Compound	Symmetry	System	Method	Remark	Result
BeGeAs2	I-42d	(112) surface	r2SCAN+rVV10	may be polar	surface energy per unit area 1.21 J m-2
Bi3AsSe3	P2_1/m	-	an independent-particle absorption spectrum (r2SCAN, shifted to HSE06's gap)	-	theoretical blueshift of the optical absorption onset from the electronic band gap 0.03 eV; birefringence at a wavelength of 589 nm 0.976; refractive index at 589 nm 5.22
Ti5Mn3Li4O16	P1	-	r2SCAN+U	-	volume 10.7 Å³/atom
ThTa2O7	C2/m	-	r2SCAN	-	B_0 188 GPa
NiTi4S8	C2/m	-	time-dependent r2SCAN	-	position of the main maximum of −Im(1/ε) in TD-DFT 22.2 eV
Cr3MnGa2	P4mm	no spin	r2SCAN	-	theoretical energy band gap 0.00 eV
chalcopyrite ZnGeP2	-	-	HSE06+D3	-	net spin moment 0.00 μB/atom
Au	Pm-3n	-	r2SCAN	-	net spin moment 0.00 μB/atom